Simulation summary

Crystal & Symmetry & System & Functional & Lowest optical phonon frequency at Γ (imaginary shown as negative) [cm⁻¹] \\
\hline
AuIn & P4/mmm, no. 123 & - & r2SCAN & 48.82 \\
Al3SbAs2 & P3m1 & +2.25% shear strain between [11-20] and [1-100] & PBE & 52.49 \\
SnPb$_{3}$Ge$_{4}$ & P-43m, no. 215 & - & MACE-MPA-0 (machine-learned potential) & 30.81 \\
AlCu & R-3m, no. 166 & uniaxial [0001] strain of -1.2% & EAM (force field) & 159.4 \\
ordered Mo$_{0.5}$W$_{0.5}$O$_{3}$ & P4/mmm, no. 123 & (001) biaxial strain, ε$_{∥}$ = +1.5%, ε$_{⊥}$ = 0 & PET-OMat-S (machine-learned potential) & -345.6 \\
ordered Ga$_{1.5}$Al$_{1.5}$BiN$_{2}$ & Cm, no. 8 & - & PET-OMat-S (machine-learned potential) & 50.79 \\
Ti$_{2}$PdZn & P4/mmm, no. 123 & biaxial ε$_{∥}$ = -1%, (001) plane & PBEsol & 110.6 \\
WMo2Si6 & C222 & +2% uniaxial strain along [100], other dimensions held & PBEsol & 167.9 \\